## HfTiIr2Sn2 (space group P-6, #174)
r2SCAN results
calculated band gap: 0.00 eV